DFT results

DFT-HSE06 gives a (100)-oriented surface of CaNi<sub>2</sub>Ga<sub>2</sub> [I4/mmm] (6.1 Å film) a calculated band gap of 0.00 eV.

LAK predicts that K<sub>3</sub>AuBr<sub>2</sub> [Immm] has a calculated band gap of 3.64 eV.

HSEsol gives a (11-20)-oriented surface of ordered Mg<sub>0.5</sub>Cd<sub>0.5</sub>Se [R-3m] (7.9 Å film) a calculated band gap of 1.36 eV.

DFT-PBEsol gives a (110)-oriented surface of Rb<sub>2</sub>Te<sub>5</sub> [C2/m] (20.2 Å film) a calculated band gap of 0.43 eV.

DFT-PBEsol gives SrS<sub>2</sub>O<sub>6</sub> (strontium dithionate) [R3] a calculated band gap of 5.61 eV.

HSEsol gives a (110)-oriented surface of VO<sub>2</sub> (vanadium dioxide) [Cmcm] (14.0 Å film) a calculated band gap of 1.41 eV. In the lab, bulk VO2 (monoclinic) shows a band gap of 0.6 eV (semiconducting phase, approximate value).

r²SCAN+D4 gives a two-dimensional (2D) nanosheet of Ca<sub>2</sub>SCl<sub>2</sub> [R-3m] (1 layer) a calculated band gap of 4.21 eV.

SOGGA gives Au<sub>2</sub>Pd<sub>3</sub>Sn<sub>2</sub> [C2/m] a calculated band gap of 0.00 eV.